Calculated properties

Formula; Symmetry; System; Functional; Remark; Mean electron mass [m_e]
ordered Ba0.5Sr0.5TiO3; P4mm, No. 99; under biaxial strain of +3% in the (001) plane; optB88-vdW; -; 0.63
B12GeC2; Cm, No. 8; uniaxially strained by -2.4% along [001]; GLLB-SC; -; 0.45
Ta2O5; Pbam, No. 55; shear strain of +3.6% between the [100] and [010] directions; PBEsol; -; 0.70
thortveitite-type Y2Si2O7; -; -; PBEsol; -; 0.50
ordered InAl0.5Ga0.5O3; R3, No. 146; -; PBE+D3; -; 0.21
ScGe2SbTe5; P3m1; -; LDA; doubtful: the gap is so narrow that the bands may be inverted; 0.18
LiInO2; P63/mmc, No. 194; -; PBE; -; 0.32
Sc4InN5; Immm; -1.2% uniaxial strain along [001]; r2SCAN; -; 0.34
ordered InSe0.5S0.5; Pmn21, No. 31; -; mBJ; -; 0.38
ZnZrN2; Ima2, No. 46; keeping the SnZrN2 lattice; PBEsol; -; 0.69
chalcopyrite LiGaTe2; -; -; PBEsol; doubtful; 0.50
SiGe; R-3m; -; PBE; -; 0.27
Li6S2HBr; C2, No. 5; -; LAK; -; 0.53
ordered Ba0.5Sr0.5Hf0.5Ti0.5O3; Cm, No. 8; -; PBE; doubtful: the cell may not be fully relaxed; 0.67
Ge2Y2Te5; P-3m1, No. 164; -; rev-vdW-DF2; -; 0.18
AuBr; P42/ncm, No. 138; under biaxial strain of +1.2% in the (001) plane; r2SCAN+D3(BJ); -; 0.79
TiF2Cl2; Cmmm, No. 65; under biaxial strain of +1% in the (010) plane; r2SCAN; doubtful; 1.55
RbSO2F; P21/m, No. 11; (001)-plane biaxial strain: +2%, cell clamped out of plane; PBEsol; doubtful; 1.89
Sn3Se4S2; -; 2D form, uniaxially strained in-plane by -2%, normal to a shortest lattice vector; GLLB-SC; -; 0.35
ordered Ge0.5Si2.5N4; Pm, No. 6; +2% axial strain along [010] at fixed cross-section; GFN1-xTB (tight binding); -; 0.89
LaSc2S4Br; P4/mmm, No. 123; shear strain of +3% between the [001] and [100] directions; PBE; -; 0.73
BaSrTiSnO6; Pmmm, No. 47; (100)-plane biaxial strain: +2.4%, cell clamped out of plane; LDA; -; 0.39
CdI2-type HfS2; -; shear strain of +2.25% between the [1-100] and [0001] directions; LAK; doubtful; 0.60
HfO2; P42/nmc; -; GLLB-SC; -; 0.97